| crystal | space group | system | functional | remark | mean atomic volume [Å³ per atom] |
|---|---|---|---|---|---|
| AgTl₂AlF₆ | Fm-3m, #225 | - | DFT-PBEsol | - | 15.1 |
| Pb₄HgSe₃Te₂ | R3m, #160 | - | GFN1-xTB (tight binding) | - | 27.0 |
| HfFe₅ | F-43m, #216 | at p = 5 GPa | DFT-r2SCAN | - | 13.0 |
| AuCu4Pd | F-43m | - | r2SCAN+SOC | - | 13.0 |
| ScPb | Cmcm, #63 | - | DFT-PBEsol | - | 24.5 |
| Zr2InC | R3m | - | DFT-r2SCAN | - | 18.4 |
| Sc₂CuAl₃ | R-3m, #166 | - | MACE-MPA-0 (machine-learned potential) | - | 17.3 |
| Pb₄S₃Se | R3m, #160 | - | DFT-r2SCAN | doubtful: the cells may differ in a second way, such as a distortion that only some of them made, so their differences needn't come from the stated change | 29.7 |
| HPbSeCl | C2/m, #12 | - | DFT (LDA) | - | 22.4 |
| Fr₂Au₂SeS | Amm2, #38 | - | DFT-r2SCAN | - | 37.3 |
| Ni₄Ag | C2/m, #12 | - | DFT-PBEsol | - | 11.7 |
| Sc₂Hf₂BiSb | I4mm, #107 | - | DFT-r2SCAN | - | 23.3 |
| Pt₄SnSi₃S₄ | P1, #1 | - | OFR2 | - | 17.0 |
| Al₄P₂AsSb | R3m, #160 | +3% (0001) biaxial strain | DFT-r2SCAN | - | 24.2 |
| Zr2Al | I4/mcm | +1.5% uniaxial strain along [100] | DFT-PBEsol | - | 20.5 |
| GaAlSb2 | R3m | at 1 GPa | DFT-r2SCAN | - | 28.7 |
| Y₂CS | R3m, #160 | -2.25% (11-20) biaxial strain | DFT-PBEsol | - | 18.0 |
| YV₂Sn₂ | I4/mmm, #139 | - | DFT-PBEsol | - | 20.2 |
| Sc₄S₃O₅ | Cm, #8 | - | DFT-PBEsol | - | 15.9 |
| As₂O₂Se | I4/mmm, #139 | - | DFT-r2SCAN | - | 14.3 |
| full-Heusler Ba₂AuSb | - | +1.5% (001) biaxial strain | PET-OMat-S+D3(BJ) (machine-learned potential) | - | 35.2 |
| In₂GaP₃ | I-4m2, #119 | -1.5% (001) biaxial strain | PET-OMAD-S (machine-learned potential) | - | 23.2 |
| MgLa₂Ag | Fm-3m, #225 | - | DFT-r2SCAN | - | 29.7 |
| VNb | Fd-3m, #227 | - | AM05 | - | 15.4 |